Relaxed structures from a DFT study of Ga on Al's site at the Al core of the 30° Shockley partial in AlSb (F-43m)

They can include metastable forms and reference structures, such as a clean host or a free molecule. Learned potentials proposed many of the starting structures, and made any amorphous part.

The defect in the dipole's cell (Al287GaSb288), relaxed in r2SCAN:
576
Lattice="23.3494 -21.4254 1.0394 22.1577 21.4254 -0.9375 0 0 17.4789" pbc="T T T"
Sb 13.612 10.252 -0.401
Al 16.155 11.133 -0.263
Al 31.294 11.137 -0.331
Sb 18.731 6.685 -0.212
Sb 26.31 6.668 -0.179
Al 21.261 7.564 -0.177
Al 28.825 7.553 -0.239
Sb 21.23 10.238 -0.191
Sb 28.79 10.225 -0.243
Al 23.755 11.123 -0.186
Sb 16.183 13.814 -0.235
Al 18.723 14.699 -0.157
Al 26.273 14.688 -0.18
Al 18.802 4.013 -0.14
Al 26.385 3.996 -0.119
Sb 23.755 13.798 -0.147
Sb 18.791 17.376 -0.065
Sb 26.299 17.364 -0.097
Al 24.002 0.434 0.039
Al 16.574 0.458 0.047
Al 21.329 18.283 -0.037
Sb 14.119 -0.488 0.135
Al 14.142 -3.17 0.299
Al 29.272 -3.117 0.254
Sb 31.912 -7.559 0.421
Sb 34.464 -3.906 0.415
Al 11.685 -6.869 0.499
Al 34.444 -6.61 0.523
Sb 11.712 -4.239 0.508
Sb 9.136 -7.633 0.641
Al 6.644 -3.151 0.772
Al 37.02 -3.05 0.913
Sb 6.698 -0.458 0.932
Al 4.249 0.486 1.044
Sb 44.9 -0.462 1.165
Al 42.4 0.447 1.23
Sb 4.609 3.143 1.32
Sb 37.164 -0.391 1.385
Al 7.177 4.013 1.394
Sb 7.238 6.692 1.495
Al 37.572 4.074 1.618
Sb 37.618 6.737 1.656
Al 9.79 7.55 1.701
Sb 12.441 3.074 1.825
Sb 35.07 3.235 1.817
Al 32.587 7.617 1.802
Sb 32.568 10.278 1.829
Al 12.345 11.174 1.76
Sb 14.912 6.684 1.867
Sb 30.094 6.679 1.937
Sb 17.43 10.247 1.935
Sb 10.437 -0.67 1.996
Al 14.969 4.006 1.952
Al 30.157 4.003 2.002
Sb 22.526 6.672 2.017
Al 17.449 7.57 1.959
Al 25.048 7.556 2.006
Sb 25.013 10.229 1.995
Al 19.964 11.13 1.992
Al 27.531 11.113 1.951
Sb 19.979 13.807 2.031
Sb 27.521 13.785 1.986
Al 22.506 14.698 2.049
Sb 32.762 -0.438 2.125
Sb 20.076 3.115 2.068
Sb 27.652 3.107 2.068
Al 22.599 3.999 2.081
Sb 22.56 17.375 2.141
Al 25.083 18.282 2.116
Sb 25.303 -0.459 2.219
Al 20.239 0.447 2.243
Al 27.814 0.435 2.179
Sb 17.732 -0.45 2.292
Al 12.822 0.448 2.253
Sb 20.402 -18.298 2.394
Al 22.92 -17.39 2.357
Sb 22.992 -14.714 2.441
Al 22.991 -6.688 2.448
Sb 22.929 -4.015 2.375
Al 17.878 -3.123 2.404
Al 25.451 -3.129 2.38
Al 17.971 -13.807 2.505
Al 25.52 -13.822 2.451
Sb 17.976 -11.136 2.533
Sb 25.547 -11.145 2.482
Al 28.08 -10.258 2.53
Al 20.493 -10.249 2.484
Sb 20.47 -7.576 2.465
Sb 28.074 -7.58 2.5
Al 15.421 -6.707 2.55
Sb 15.377 -4.032 2.499
Sb 30.569 -4.006 2.48
Al 33.095 -3.064 2.53
Al 30.608 -6.684 2.581
Al 10.4 -3.285 2.619
Sb 33.166 -11.178 2.689
Al 12.936 -10.29 2.674
Sb 12.921 -7.627 2.71
Sb 35.717 -7.554 2.739
Ga 35.055 0.726 2.708
Al 7.874 -6.758 2.841
Sb 7.886 -4.093 2.905
Al 38.266 -6.698 2.979
Al 8.163 0.457 3.001
Sb 38.325 -4.018 3.066
Al 40.888 -3.143 3.168
Sb 3.08 -0.461 3.237
Al 0.587 0.458 3.3
Sb 41.155 -0.474 3.397
Al 38.658 0.4 3.492
Sb 8.502 3.084 3.562
Sb 38.806 3.1 3.749
Al 11.079 3.913 3.943
Sb 11.075 6.617 3.916
Al 36.367 7.61 3.86
Al 33.863 4.183 3.993
Sb 33.829 6.82 3.995
Al 13.61 7.555 4.029
Sb 13.612 10.25 3.971
Al 31.309 11.137 4.035
Al 28.833 7.567 4.127
Sb 28.797 10.239 4.125
Al 16.152 11.138 4.109
Sb 16.174 13.822 4.139
Sb 16.256 3.114 4.178
Sb 31.422 3.109 4.175
Al 18.792 4.002 4.234
Al 26.386 3.997 4.247
Sb 18.724 6.677 4.159
Sb 26.319 6.671 4.188
Al 21.255 7.561 4.195
Sb 21.231 10.237 4.178
Al 23.757 11.125 4.184
Sb 23.767 13.803 4.221
Al 18.714 14.7 4.219
Al 26.288 14.696 4.189
Al 31.513 0.413 4.319
Sb 23.875 3.108 4.274
Sb 18.772 17.376 4.318
Sb 26.342 17.376 4.27
Al 21.308 18.281 4.339
Sb 21.537 -0.454 4.416
Sb 29.017 -0.462 4.411
Al 16.408 0.45 4.444
Al 24.041 0.438 4.395
Sb 24.165 -18.289 4.537
Al 19.147 -17.399 4.596
Al 26.701 -17.385 4.552
Sb 26.781 -14.709 4.64
Al 21.732 -13.822 4.634
Sb 24.259 -7.58 4.643
Sb 19.151 -4.019 4.585
Sb 26.73 -4.023 4.588
Al 21.661 -3.125 4.551
Al 29.257 -3.124 4.629
Sb 13.879 -0.469 4.563
Sb 19.214 -14.719 4.673
Al 29.32 -13.823 4.709
Sb 21.75 -11.145 4.666
Sb 29.36 -11.14 4.728
Al 16.72 -10.255 4.729
Al 24.275 -10.255 4.663
Sb 16.698 -7.585 4.719
Al 19.209 -6.691 4.652
Al 26.788 -6.697 4.67
Al 14.099 -3.14 4.673
Sb 14.214 -11.16 4.827
Al 31.9 -10.25 4.848
Sb 31.917 -7.556 4.79
Sb 34.485 -3.907 4.777
Al 11.626 -6.697 4.877
Al 34.452 -6.612 4.888
Sb 11.591 -3.999 4.892
Sb 9.13 -7.619 5.01
Al 6.709 -3.157 5.136
Sb 6.976 -0.473 5.242
Al 37.067 -3.102 5.257
Al 35.131 0.72 5.258
Al 4.446 0.455 5.375
Sb 44.821 -0.461 5.561
Al 42.323 0.45 5.638
Sb 37.44 -0.476 5.708
Sb 4.639 3.128 5.679
Al 7.195 4.004 5.744
Sb 7.249 6.686 5.852
Al 37.61 4.082 5.951
Sb 37.63 6.744 6.023
Sb 35.115 3.242 6.122
Al 9.796 7.55 6.064
Al 12.344 11.176 6.13
Sb 12.4 3.048 6.218
Sb 14.899 6.665 6.242
Al 32.579 7.628 6.207
Sb 32.566 10.286 6.214
Al 14.946 3.982 6.331
Al 30.146 4.009 6.34
Sb 30.087 6.685 6.307
Al 17.439 7.559 6.329
Sb 17.427 10.239 6.302
Al 27.53 11.109 6.322
Sb 20.083 3.115 6.435
Sb 27.643 3.108 6.439
Al 22.604 3.999 6.449
Sb 22.529 6.672 6.384
Al 25.05 7.555 6.372
Sb 25.012 10.227 6.364
Al 19.962 11.124 6.36
Sb 19.982 13.801 6.396
Sb 27.516 13.779 6.362
Al 22.51 14.697 6.414
Sb 32.96 -0.393 6.459
Sb 22.568 17.374 6.499
Al 25.092 18.286 6.471
Sb 17.761 -0.455 6.593
Sb 25.271 -0.462 6.611
Al 20.261 0.446 6.576
Al 27.77 0.435 6.583
Al 22.908 -17.389 6.732
Sb 20.385 -18.296 6.769
Sb 22.987 -14.712 6.812
Al 25.514 -13.814 6.823
Sb 20.469 -7.574 6.842
Al 22.989 -6.69 6.822
Sb 15.38 -4.038 6.84
Sb 22.925 -4.017 6.752
Sb 30.591 -3.987 6.844
Al 17.88 -3.127 6.758
Al 25.446 -3.131 6.754
Al 12.666 0.429 6.805
Al 17.979 -13.802 6.872
Sb 17.979 -11.132 6.907
Sb 25.548 -11.137 6.852
Al 28.082 -10.251 6.902
Al 20.495 -10.247 6.856
Sb 28.083 -7.571 6.869
Al 15.426 -6.711 6.904
Al 30.619 -6.671 6.948
Al 33.125 -3.043 6.886
Al 12.935 -10.293 7.01
Sb 12.925 -7.631 7.005
Sb 33.168 -11.179 7.057
Sb 35.712 -7.552 7.113
Al 7.868 -6.768 7.22
Al 10.374 -3.28 7.194
Sb 7.864 -4.107 7.312
Al 38.26 -6.696 7.361
Sb 38.306 -4.015 7.467
Sb 3.126 -0.454 7.529
Al 40.866 -3.133 7.552
Al 0.627 0.459 7.616
Al 8.002 0.486 7.558
Sb 10.37 -0.663 7.81
Sb 41.055 -0.455 7.819
Al 38.55 0.477 7.963
Sb 8.463 3.114 7.954
Sb 38.785 3.151 8.134
Al 36.364 7.616 8.226
Al 11.056 3.928 8.325
Al 33.867 4.053 8.345
Sb 11.066 6.627 8.289
Sb 13.612 10.251 8.339
Sb 33.855 6.726 8.351
Al 13.605 7.557 8.399
Al 31.294 11.138 8.409
Sb 16.277 3.114 8.544
Sb 31.39 3.135 8.531
Sb 18.731 6.685 8.528
Al 28.825 7.554 8.501
Sb 21.23 10.238 8.549
Sb 28.79 10.226 8.497
Al 16.155 11.132 8.477
Sb 16.183 13.814 8.505
Al 31.612 0.473 8.61
Sb 23.871 3.105 8.648
Al 18.801 4.013 8.6
Al 26.385 3.996 8.621
Sb 26.31 6.668 8.56
Al 21.261 7.564 8.563
Al 23.755 11.123 8.554
Sb 23.755 13.798 8.593
Al 18.723 14.699 8.583
Al 26.273 14.688 8.56
Sb 26.299 17.364 8.643
Sb 29.103 -0.45 8.743
Sb 18.791 17.376 8.676
Al 21.329 18.283 8.702
Sb 21.489 -0.453 8.798
Al 24.001 0.434 8.779
Al 16.574 0.458 8.787
Sb 24.175 -18.29 8.897
Al 26.711 -17.388 8.908
Al 21.647 -3.124 8.923
Sb 14.119 -0.488 8.875
Al 19.145 -17.393 8.975
Sb 19.213 -14.715 9.046
Sb 26.785 -14.711 9
Al 21.731 -13.82 9.006
Sb 21.755 -11.143 9.036
Al 24.278 -10.253 9.035
Sb 24.266 -7.577 9.012
Al 19.195 -6.688 9.024
Al 26.794 -6.69 9.039
Sb 19.133 -4.014 8.957
Sb 26.742 -4.014 8.955
Al 14.142 -3.17 9.039
Al 29.272 -3.117 8.992
Al 29.327 -13.834 9.072
Sb 29.36 -11.149 9.096
Al 16.708 -10.255 9.1
Sb 16.681 -7.582 9.092
Sb 14.191 -11.139 9.196
Al 31.899 -10.255 9.217
Sb 31.912 -7.559 9.161
Al 11.685 -6.869 9.239
Sb 11.713 -4.239 9.247
Sb 34.465 -3.908 9.154
Al 34.445 -6.612 9.262
Sb 9.136 -7.632 9.381
Al 6.643 -3.151 9.512
Al 37.026 -3.065 9.649
Sb 6.697 -0.458 9.672
Al 4.248 0.486 9.784
Sb 44.898 -0.461 9.904
Al 42.398 0.448 9.971
Sb 37.195 -0.406 10.106
Sb 4.609 3.143 10.059
Al 7.177 4.013 10.133
Sb 7.238 6.692 10.234
Al 37.579 4.08 10.355
Sb 37.62 6.742 10.394
Al 9.79 7.55 10.441
Sb 35.073 3.257 10.546
Al 32.588 7.616 10.543
Al 12.344 11.174 10.5
Sb 12.441 3.074 10.565
Sb 14.911 6.684 10.607
Sb 32.569 10.277 10.569
Sb 10.437 -0.67 10.736
Al 14.969 4.006 10.691
Al 30.159 4.001 10.743
Sb 30.095 6.678 10.676
Al 17.448 7.57 10.699
Al 25.048 7.556 10.746
Sb 17.43 10.248 10.675
Sb 25.013 10.229 10.735
Al 19.964 11.131 10.732
Al 27.531 11.113 10.691
Sb 27.521 13.785 10.726
Sb 20.076 3.115 10.808
Sb 27.653 3.107 10.808
Al 22.599 3.999 10.821
Sb 22.527 6.672 10.756
Sb 19.978 13.808 10.771
Al 22.506 14.699 10.789
Sb 32.743 -0.453 10.855
Al 27.816 0.435 10.919
Sb 22.559 17.375 10.881
Al 25.082 18.282 10.856
Sb 25.305 -0.459 10.958
Sb 17.732 -0.45 11.032
Al 12.822 0.448 10.992
Al 20.24 0.447 10.984
Sb 20.4 -18.297 11.134
Al 22.919 -17.39 11.097
Sb 22.93 -4.015 11.114
Al 17.878 -3.123 11.143
Al 25.452 -3.129 11.12
Sb 22.992 -14.715 11.18
Al 17.973 -13.805 11.245
Al 25.519 -13.823 11.191
Sb 25.547 -11.146 11.222
Al 20.494 -10.248 11.223
Sb 20.471 -7.575 11.205
Sb 28.073 -7.582 11.239
Al 22.991 -6.688 11.188
Sb 15.378 -4.032 11.238
Sb 30.565 -4.01 11.219
Sb 17.977 -11.135 11.272
Al 28.079 -10.26 11.269
Al 15.421 -6.707 11.289
Al 30.606 -6.687 11.32
Al 33.092 -3.076 11.271
Sb 33.166 -11.178 11.429
Al 12.936 -10.29 11.414
Sb 12.921 -7.627 11.449
Al 10.4 -3.285 11.359
Al 35.057 0.718 11.356
Sb 35.716 -7.554 11.479
Al 7.874 -6.758 11.581
Sb 7.886 -4.093 11.645
Al 38.266 -6.699 11.72
Al 8.163 0.458 11.741
Sb 38.324 -4.021 11.81
Al 40.887 -3.142 11.909
Sb 3.078 -0.461 11.977
Al 0.584 0.458 12.041
Sb 41.151 -0.473 12.138
Al 38.654 0.4 12.244
Sb 8.502 3.084 12.302
Sb 38.802 3.101 12.49
Al 36.367 7.609 12.6
Al 11.078 3.913 12.682
Al 33.869 4.177 12.742
Sb 11.075 6.617 12.656
Sb 33.829 6.816 12.735
Sb 13.612 10.251 12.711
Al 13.61 7.555 12.768
Al 16.152 11.139 12.849
Al 31.31 11.134 12.776
Sb 16.256 3.114 12.917
Sb 31.426 3.106 12.914
Sb 18.724 6.677 12.899
Sb 26.32 6.671 12.927
Al 21.255 7.561 12.934
Al 28.834 7.566 12.867
Sb 21.231 10.237 12.918
Sb 28.798 10.238 12.865
Al 23.757 11.125 12.923
Sb 16.173 13.823 12.881
Al 26.288 14.696 12.928
Sb 23.876 3.108 13.014
Al 18.792 4.002 12.974
Al 26.388 3.996 12.987
Sb 23.767 13.803 12.961
Al 18.713 14.701 12.959
Sb 26.342 17.376 13.009
Al 24.044 0.438 13.136
Al 31.522 0.41 13.066
Sb 18.77 17.378 13.06
Al 21.306 18.282 13.079
Sb 21.539 -0.453 13.156
Sb 29.021 -0.461 13.15
Al 16.409 0.45 13.184
Sb 24.164 -18.29 13.277
Al 19.145 -17.4 13.336
Al 26.7 -17.385 13.292
Sb 19.151 -4.018 13.324
Sb 26.731 -4.023 13.328
Al 21.662 -3.125 13.291
Sb 13.879 -0.47 13.302
Sb 19.213 -14.72 13.413
Sb 26.78 -14.709 13.38
Al 21.731 -13.823 13.373
Al 29.32 -13.823 13.449
Sb 21.75 -11.145 13.405
Al 24.274 -10.255 13.403
Sb 24.258 -7.58 13.382
Al 19.21 -6.691 13.392
Al 26.788 -6.697 13.41
Al 14.099 -3.14 13.413
Al 29.257 -3.123 13.369
Sb 29.359 -11.14 13.468
Al 16.72 -10.255 13.469
Sb 16.698 -7.585 13.458
Sb 31.917 -7.556 13.53
Sb 34.484 -3.906 13.519
Sb 14.215 -11.16 13.566
Al 31.9 -10.251 13.588
Al 11.626 -6.697 13.617
Al 34.451 -6.611 13.629
Sb 11.591 -4 13.631
Sb 9.131 -7.621 13.75
Al 6.709 -3.157 13.876
Al 37.066 -3.097 13.999
Sb 6.976 -0.473 13.981
Al 35.117 0.717 13.971
Al 4.446 0.455 14.114
Sb 44.816 -0.461 14.302
Al 42.316 0.45 14.383
Sb 4.639 3.128 14.418
Sb 37.431 -0.472 14.457
Al 7.195 4.004 14.483
Sb 7.249 6.686 14.591
Al 37.605 4.08 14.695
Sb 37.629 6.742 14.764
Al 9.796 7.55 14.803
Sb 35.116 3.233 14.871
Al 32.582 7.623 14.949
Al 12.344 11.177 14.869
Sb 12.4 3.048 14.958
Sb 14.899 6.665 14.981
Sb 30.089 6.682 15.046
Sb 17.427 10.239 15.041
Sb 32.567 10.282 14.955
Al 14.946 3.982 15.07
Al 30.149 4.007 15.079
Sb 22.529 6.672 15.124
Al 17.439 7.559 15.068
Al 25.051 7.554 15.112
Sb 25.012 10.227 15.103
Al 19.962 11.124 15.1
Al 27.531 11.108 15.061
Sb 19.982 13.801 15.135
Sb 27.516 13.779 15.101
Sb 32.962 -0.392 15.209
Sb 20.083 3.115 15.174
Sb 27.645 3.107 15.179
Al 22.604 3.999 15.188
Al 22.51 14.697 15.153
Sb 22.568 17.374 15.239
Al 25.091 18.286 15.21
Sb 17.762 -0.455 15.332
Al 20.262 0.446 15.315
Al 27.777 0.434 15.324
Sb 25.275 -0.462 15.352
Sb 20.383 -18.296 15.51
Al 22.906 -17.389 15.472
Sb 22.926 -4.017 15.491
Al 17.88 -3.127 15.497
Al 25.446 -3.131 15.494
Al 12.666 0.429 15.545
Sb 22.986 -14.713 15.552
Al 17.978 -13.803 15.612
Al 25.513 -13.815 15.563
Sb 17.979 -11.133 15.647
Sb 25.547 -11.138 15.591
Al 28.081 -10.251 15.641
Al 20.494 -10.248 15.596
Sb 20.469 -7.575 15.581
Sb 28.082 -7.571 15.609
Al 15.426 -6.712 15.644
Al 22.989 -6.69 15.562
Sb 15.38 -4.038 15.579
Sb 30.59 -3.988 15.583
Al 33.123 -3.041 15.628
Al 12.935 -10.294 15.75
Sb 12.925 -7.632 15.744
Al 30.618 -6.671 15.688
Sb 33.168 -11.178 15.796
Sb 35.712 -7.551 15.853
Al 10.374 -3.28 15.934
Al 7.868 -6.769 15.959
Al 38.258 -6.691 16.102
Sb 7.864 -4.108 16.051
Sb 38.303 -4.01 16.212
Al 40.863 -3.13 16.293
Sb 3.125 -0.454 16.268
Al 8.002 0.486 16.297
Al 0.627 0.459 16.355
Sb 10.37 -0.663 16.549
Sb 41.045 -0.454 16.565
Al 38.534 0.476 16.717
Sb 8.463 3.114 16.693
Sb 38.783 3.15 16.877
Sb 11.066 6.627 17.028
Al 36.363 7.614 16.967
Al 11.056 3.928 17.064
Al 33.871 4.043 17.093
Sb 33.856 6.718 17.096
Al 13.605 7.558 17.138
Sb 16.277 3.114 17.284
Sb 31.39 3.134 17.272
Al 31.619 0.474 17.359
Sb 23.871 3.105 17.387
Sb 21.49 -0.453 17.537
Sb 29.108 -0.45 17.488
Sb 24.175 -18.29 17.636
Al 26.711 -17.388 17.647
Al 19.143 -17.394 17.716
Sb 26.785 -14.711 17.739
Al 21.73 -13.821 17.746
Sb 19.133 -4.014 17.696
Sb 26.743 -4.014 17.695
Al 21.647 -3.124 17.662
Sb 19.212 -14.715 17.786
Al 29.327 -13.834 17.811
Sb 21.754 -11.144 17.776
Sb 29.361 -11.148 17.835
Al 16.707 -10.256 17.839
Al 24.278 -10.253 17.774
Sb 16.681 -7.582 17.832
Sb 24.266 -7.577 17.751
Al 19.195 -6.689 17.764
Al 26.795 -6.69 17.778
Sb 14.191 -11.141 17.936
Al 31.899 -10.254 17.956
